{"compound": "amorphous SiO₂ with a Mn₃Pt overlayer", "method": "r²SCAN with HSE06 band edges", "remark": "a learned potential made the glass; doubtful", "p-type barrier height [eV]": 4.899}
{"compound": "Ir3Sb on amorphous HfSiO4", "method": "r²SCAN with HSE06 band edges", "remark": "a learned potential made the glass; doubtful", "p-type barrier height [eV]": 3.75}
{"compound": "crystalline TiVC2 on amorphous ZrO2 with 7 O/nm² between them", "method": "r²SCAN with HSE06 band edges", "remark": "a learned potential made the glass; doubtful", "p-type barrier height [eV]": 4.013}
{"compound": "amorphous HfO₂ with a CuSi overlayer", "method": "r²SCAN with HSE06 band edges", "remark": "a learned potential made the glass; doubtful", "p-type barrier height [eV]": 3.952}
{"compound": "amorphous HfSiO₄ with a crystalline CuNb overlayer, with 4.5 interfacial O atoms per nm²", "method": "r²SCAN with HSE06 band edges", "remark": "a learned potential made the glass; doubtful", "p-type barrier height [eV]": 4.274}
{"compound": "amorphous ZrO₂ with a crystalline Hf₃MoC₄ overlayer, with 4.5 interfacial O atoms per nm²", "method": "r²SCAN with HSE06 band edges", "remark": "a learned potential made the glass; doubtful", "p-type barrier height [eV]": 4.256}
{"compound": "AlMo on amorphous SiO2", "method": "r²SCAN with HSE06 band edges", "remark": "a learned potential made the glass; doubtful", "p-type barrier height [eV]": 5.276}
{"compound": "crystalline NbTaC2 on amorphous ZrO2 with 2 O/nm² between them", "method": "r²SCAN with HSE06 band edges", "remark": "a learned potential made the glass; doubtful", "p-type barrier height [eV]": 3.218}